## wurtzite-derived Mg2PN3, Mn at the P position, 1 out of 6
r2SCAN results
net spin moment of the cell: 1.999 μB
largest spin moment on one atom: 1.813 μB

## beta-magnesium molybdate, Ta at the Mo position (site 2 of 2), 1 out of 4
TASK results
net spin moment of the cell: 0.997 μB
largest spin moment on one atom: 0.369 μB